Calculated properties

Calculations on the aqueous MoO2(OH)-OMoO2OH + F⁻ reaction (Mo–O cleavage, MoO3 cluster model) (no additional explicit waters, 1 M etchant, path with the incoming group binding the metal first) with ωB97M-V/SMD//B3LYP-D4 (remark: this method missed its lab check; the vibrations don't confirm a saddle; the metal has fewer neighbors than in many solids, so may react far more easily than its film; the metal may hold too few waters; with so few waters the barrier may be far off; ωB97M-V's barriers on metals are below measured ones; forms with a further bridge, which can be much lower, were left out) yield a Gibbs free energy of activation ΔG‡ at 25 °C for the greatest climb from the reactants or any previously reached minimum of 22.6 kJ mol⁻¹ and a log10 of the Eyring rate constant per bond (s⁻¹) at 25 °C and 1 M etchant of 8.8.
With ωB97M-V/C-PCM//B3LYP-D4, we obtain for the aqueous oxidation of the Si-Si bond of SiH2-SiH2 in the ring SiH2(SiH2)5 (a cluster model of amorphous silicon) by peracetic acid (extra explicit H2O: 3, etchant: 1 mol/L, mechanism: one-step oxidation) (remark: this method missed its lab check) a Gibbs free energy of activation ΔG‡ at 25 °C for the greatest climb from the reactants or any previously reached minimum of 128.0 kJ mol⁻¹ and a log10 of the Eyring rate constant per bond (s⁻¹) at 25 °C and 1 M etchant of -9.6.
With LC-ωPBE-D3(BJ)/SMD//B3LYP-D4, we obtain for the aqueous TaO(OH)2-OTaO(OH)2 + Cl⁻ reaction (Ta–O cleavage, Ta2O5 cluster model) (microsolvated by 3 additional H2O, etchant at 1 M, associative route (new group binds the metal first), not the lowest identified) (remark: this method missed its lab check; the metal has fewer neighbors than in many solids, so may react far more easily than its film; the metal may hold too few waters; ωB97M-V's barriers on metals are below measured ones; forms with a further bridge, which can be much lower, were left out) a Gibbs free energy of activation ΔG‡ at 25 °C for the greatest climb from the reactants or any previously reached minimum of 68.8 kJ mol⁻¹.
With r2SCAN-D4/SMD//B3LYP-D4, we obtain for the aqueous cleavage of the Si-O bond of Si(OSiH3)(OH)2-OSiH3 (a cluster model of SiO2) by OH⁻ (6 further explicit waters, etchant at 1 mol/L, associative path) (remark: this method missed its lab check) a Gibbs free energy of activation ΔG‡ at 25 °C for the greatest climb from the reactants or any previously reached minimum of 66.9 kJ mol⁻¹ and a log10 of the Eyring rate constant per bond (s⁻¹) at 25 °C and 1 M etchant of 1.1.
With r2SCAN-D4/SMD//B3LYP-D4, we obtain for Nb–N bond cleavage in NbO(OH)2-NHNbO(OH)2 (a cluster model of an oxidized niobium nitride surface) by HCl in aqueous solution (with 3 extra waters treated explicitly, 1 mol L⁻¹ preassembled etchant, metal first coordinates the incoming group) (remark: this method missed its lab check; the metal has fewer neighbors than in many solids, so may react far more easily than its film; the metal may hold too few waters; ωB97M-V's barriers on metals are below measured ones; forms with a further bridge, which can be much lower, were left out) a Gibbs free energy of activation ΔG‡ at 25 °C for the greatest climb from the reactants or any previously reached minimum of 33.0 kJ mol⁻¹ and a log10 of the per-bond transition state theory rate in s⁻¹ at 25 °C with 1 M preformed etchant complex of 7.0.
With ωB97M-V/SMD//B3LYP-D4, we obtain for the aqueous cleavage of the Zr-O bond of Zr(OH)3-OZr(OH)3 (a cluster model of ZrO2) by H3PO4 (1 further explicit water, etchant at 1 mol/L, an alternative to the lowest path found, a path on which the metal first binds the new group) (remark: this method missed its lab check; the metal has fewer neighbors than in many solids, so may react far more easily than its film; the metal may hold too few waters; ωB97M-V's barriers on metals are below measured ones; forms with a further bridge, which can be much lower, were left out) a Gibbs free energy of activation ΔG‡ at 25 °C for the greatest climb from the reactants or any previously reached minimum of 58.6 kJ mol⁻¹.
Calculations on the aqueous In(OH)2(H2O)-SbH2 + HBr reaction (In–Sb cleavage, InSb cluster model) (with 3 extra explicit solvent waters and 1 molar etchant (already assembled), an alternative to the lowest-lying pathway found, new ligand first attaches to the metal center) with ωB97M-V/C-PCM//B3LYP-D4 (remark: this method missed its lab check; the metal has fewer neighbors than in many solids, so may react far more easily than its film; the metal may hold too few waters; ωB97M-V's barriers on metals are below measured ones) yield a Gibbs free energy of activation ΔG‡ at 25 °C for the greatest climb from the reactants or any previously reached minimum of 171.1 kJ mol⁻¹.
With PBE0-D3(BJ)/SMD//B3LYP-D4, we obtain for the aqueous cleavage of the Ti-N bond of Ti(OOH)(OH)2-NHTi(OH)3 (a cluster model of titanium nitride in peroxide) by HCl (with 3 extra waters treated explicitly, 1 mol L⁻¹ preassembled etchant, metal first coordinates the incoming group) (remark: this method missed its lab check; rough, as its top isn't a saddle; the metal has fewer neighbors than in many solids, so may react far more easily than its film; the metal may hold too few waters; ωB97M-V's barriers on metals are below measured ones; forms with a further bridge, which can be much lower, were left out) a Gibbs free energy of activation ΔG‡ at 25 °C for the greatest climb from the reactants or any previously reached minimum of 61.8 kJ mol⁻¹ and a log10 of the per-bond transition state theory rate in s⁻¹ at 25 °C with 1 M preformed etchant complex of 2.0.
Calculations on the aqueous cleavage of the Sn-O bond of Sn(OH)3-OIn(OH)2(H2O) (a cluster model of an oxide of In, Ga, Zn or Sn, such as IGZO or ITO) by water (3 further explicit waters, in pure water, hydrolysis) with LC-ωPBE-D3(BJ)/SMD//B3LYP-D4 (remark: this method missed its lab check; the metal has fewer neighbors than in many solids, so may react far more easily than its film; the metal may hold too few waters; ωB97M-V's barriers on metals are below measured ones; forms with a further bridge, which can be much lower, were left out) yield a Gibbs free energy of activation ΔG‡ at 25 °C for the greatest climb from the reactants or any previously reached minimum of 46.5 kJ mol⁻¹ and a log10 of the Eyring rate constant per bond (s⁻¹) in pure water at 25 °C of 4.6.
With r2SCAN-D4/SMD//B3LYP-D4, we obtain for H3O⁺-assisted hydrolysis of SiF3–OSi(OH)3 (a cluster mimicking SiO2) at the Si–O bond in water (+1 explicit H₂O, etchant 1 mol/L, alternative associative pathway (not the lowest-barrier one found)) (remark: this method missed its lab check; with so few waters the barrier may be far off) a Gibbs free energy of activation ΔG‡ at 25 °C for the greatest climb from the reactants or any previously reached minimum of 102.9 kJ mol⁻¹.
With ωB97M-V/SMD//B3LYP-D4, we obtain for the Si–N bond-breaking reaction between HF and Si(OH)3-NH2 (silicon nitride in the cluster approximation) under aqueous conditions (associative pathway, 4 additional explicit waters, etchant concentration 1 mol/L) (remark: this method missed its lab check; ωB97M-V's Si-N barriers are far below those from measured etch rates) a Gibbs free energy of activation ΔG‡ at 25 °C for the greatest climb from the reactants or any previously reached minimum of 15.7 kJ mol⁻¹ and a log10 of the Eyring rate constant per bond (s⁻¹) at 25 °C and 1 M etchant of 10.0.
With ωB97M-V/SMD//B3LYP-D4, we obtain for the solution-phase hydrolysis, assisted by acetic acid, of the Si-N bond of Si(NH2)3-N(SiH3)2 as a cluster model of silicon nitride (associative pathway, 3 additional explicit waters, etchant concentration 1 mol/L) (remark: this method missed its lab check; probably overstates the barrier, as another protonated group would leave first; ωB97M-V's Si-N barriers are far below those from measured etch rates) an activation free energy at 25 °C (largest rise from the reactants or any earlier minimum, on or off the pathway) of 60.6 kJ mol⁻¹ and a log10 of the Eyring rate constant per bond (s⁻¹) at 25 °C and 1 M etchant of 2.2.
Calculations on Si-Cl bond cleavage in Si(SiH3)3-Cl (cluster model of halogen-etched Si) by aqueous HF2⁻ (associative pathway, 2 additional explicit waters, etchant concentration 1 mol/L) with DLPNO-CCSD(T)/CBS//B3LYP-D4 plus ωB97M-V/SMD solvation (remark: this method missed its lab check; rough, as its top isn't a saddle) yield a Gibbs free energy of activation ΔG‡ at 25 °C for the greatest climb from the reactants or any previously reached minimum of 22.5 kJ mol⁻¹ and a log10 of the Eyring rate constant per bond (s⁻¹) at 25 °C and 1 M etchant of 8.8.
With LC-ωPBE-D3(BJ)/SMD//B3LYP-D4, we obtain for H3O⁺-assisted hydrolysis of Si(OH)F2–OSiH3 (a cluster mimicking SiO2) at the Si–O bond in water (1 extra explicit H2O, 1 M etchant, associative mechanism) (remark: this method missed its lab check; with so few waters the barrier may be far off) a Gibbs free energy of activation ΔG‡ at 25 °C for the greatest climb from the reactants or any previously reached minimum of 103.4 kJ mol⁻¹ and a log10 of the Eyring rate constant per bond (s⁻¹) at 25 °C and 1 M etchant of -5.3.
With PBE0-D3(BJ)/SMD//B3LYP-D4, we obtain for the cleavage of the Ge–O bond by H2O2 (O–O bond retained) in water for the Ge(OGeH3)2(OH)-OGeH3 cluster model of GeO2 (associative pathway, 3 additional explicit waters, etchant concentration 1 mol/L) (remark: this method missed its lab check) a Gibbs free energy of activation ΔG‡ at 25 °C for the greatest climb from the reactants or any previously reached minimum of 63.6 kJ mol⁻¹ and a log10 of the Eyring rate constant per bond (s⁻¹) at 25 °C and 1 M etchant of 1.6.
Calculations on HF-induced Ge-Ge bond breaking in Ge(OH)2F-GeH3 (a germanium cluster model) in water (associative pathway, 3 additional explicit waters, etchant concentration 1 mol/L) with ωB97M-V/SMD//B3LYP-D4 (remark: this method missed its lab check; ωB97M-V's barriers for Ge and SiGe are far above those from measured etch rates) yield a Gibbs free energy of activation ΔG‡ at 25 °C for the greatest climb from the reactants or any previously reached minimum of 175.3 kJ mol⁻¹, a log10 of the Eyring rate constant per bond (s⁻¹) at 25 °C and 1 M etchant of -17.9 and a log_10 of the second-order transition-state theory rate constant per bond in M⁻¹ s⁻¹ (25 °C, dilute limit) of -17.9.
With ωB97M-V/SMD//B3LYP-D4, we obtain for the aqueous cleavage of the Si-H bond of Si-H on the dimer of a nine-atom cage cut from Si(100) and capped with H (a cluster model of silicon) by NH2O⁻ (second alternative to the lowest reaction path found, via an associative mechanism, 3 extra explicit waters, c(etchant) = 1 mol/L) (remark: this method missed its lab check; rough, as a constrained structure stands in for a saddle) a Gibbs free energy of activation ΔG‡ at 25 °C for the greatest climb from the reactants or any previously reached minimum of 77.9 kJ mol⁻¹.
Calculations on the aqueous Zr(OH)3-OZr(OH)3 + F⁻ reaction (Zr–O cleavage, ZrO2 cluster model) (4 additional explicit waters, etchant concentration 1 mol/L, via initial coordination of the entering group to the metal) with ωB97M-V/SMD//B3LYP-D4 (remark: this method missed its lab check; the metal has fewer neighbors than in many solids, so may react far more easily than its film; the metal may hold too few waters; ωB97M-V's barriers on metals are below measured ones; forms with a further bridge, which can be much lower, were left out) yield a Gibbs free energy of activation ΔG‡ at 25 °C for the greatest climb from the reactants or any previously reached minimum of 52.1 kJ mol⁻¹ and a log10 of the Eyring rate constant per bond (s⁻¹) at 25 °C and 1 M etchant of 3.7.
Calculations on In-O cleavage by H3PO4(aq) in a model of In silicate (cluster: [In(OH)3-OSi(OH)3]⁻) (microsolvated by 3 additional H2O, etchant at 1 M, associative route (new group binds the metal first), not the lowest identified) with ωB97M-V/SMD//B3LYP-D4 (remark: this method missed its lab check; a structure keeps a stray imaginary mode; the metal has fewer neighbors than in many solids, so may react far more easily than its film; the metal may hold too few waters; ωB97M-V's barriers on metals are below measured ones; forms with a further bridge, which can be much lower, were left out) yield a Gibbs free energy of activation ΔG‡ at 25 °C for the greatest climb from the reactants or any previously reached minimum of 43.8 kJ mol⁻¹.
With r2SCAN-D4/SMD//B3LYP-D4, we obtain for the attack of the HO2⁻ anion on the Si-N bond of the silicon nitride model cluster Si(NH2)(OH)2-NHSiH3 in aqueous solution, cleaving it with the O-O bond of the anion preserved (3 extra explicit H2O, [etchant] = 1 M, associative alternative to the lowest pathway found) (remark: this method missed its lab check; ωB97M-V's Si-N barriers are far below those from measured etch rates) a Gibbs free energy of activation ΔG‡ at 25 °C for the greatest climb from the reactants or any previously reached minimum of 46.4 kJ mol⁻¹.
Calculations on the Si-Si bond rupture of Si(OH)2-Si under attack by HF (with H3O⁺) in aqueous solution, on an edge of a ten-atom cage of silicon with H caps, as on a (100) face (cluster model) (reactants plus 3 explicit H2O, preformed etchant complex conc. 1 M, associative mechanism) with LC-ωPBE-D3(BJ)/SMD//B3LYP-D4 (remark: this method missed its lab check; a lower path may exist) yield a Gibbs free energy of activation ΔG‡ at 25 °C for the greatest climb from the reactants or any previously reached minimum of 105.4 kJ mol⁻¹ and a log10 of the per-bond transition state theory rate in s⁻¹ at 25 °C with 1 M preformed etchant complex of -5.7.
Calculations on the reaction of the OH⁻ anion with Sc(OH)F(H2O)–NHSc(OH)2(H2O) (model compound for ScN) that cleaves the Sc–N linkage in water (3 extra explicit H2O, [etchant] = 1 M, hydrolysis pathway) with ωB97M-V/C-PCM//B3LYP-D4 (remark: this method missed its lab check; the metal has fewer neighbors than in many solids, so may react far more easily than its film; the metal may hold too few waters; ωB97M-V's barriers on metals are below measured ones; forms with a further bridge, which can be much lower, were left out) yield a Gibbs free energy of activation ΔG‡ at 25 °C for the greatest climb from the reactants or any previously reached minimum of 45.5 kJ mol⁻¹ and a log10 of the Eyring rate constant per bond (s⁻¹) at 25 °C and 1 M etchant of 4.8.
Calculations on the aqueous reaction of [BF3-F]⁻ with H2O, aided by HF, that breaks the B–F bond (extra explicit H2O: 3, etchant: 1 mol/L, pathway: direct, no adduct) with ωB97M-V/C-PCM//B3LYP-D4 (remark: this method missed its lab check) yield a Gibbs free energy of activation ΔG‡ at 25 °C for the greatest climb from the reactants or any previously reached minimum of 139.8 kJ mol⁻¹ and a log10 of the Eyring rate constant per bond (s⁻¹) at 25 °C and 1 M etchant of -11.7.
With ωB97M-V/SMD//B3LYP-D4, we obtain for the aqueous cleavage of the Si-O bond of SiF3-OSiH3 (a cluster model of SiO2) by acid hydrolysis with H3O⁺ (no further explicit waters, etchant at 1 mol/L, associative path) (remark: this method missed its lab check; with so few waters the barrier may be far off) a Gibbs free energy of activation ΔG‡ at 25 °C for the greatest climb from the reactants or any previously reached minimum of 109.9 kJ mol⁻¹, a log10 of the Eyring rate constant per bond (s⁻¹) at 25 °C and 1 M etchant of -6.5 and a log_10 of the second-order transition-state theory rate constant per bond in M⁻¹ s⁻¹ (25 °C, dilute limit) of -6.5.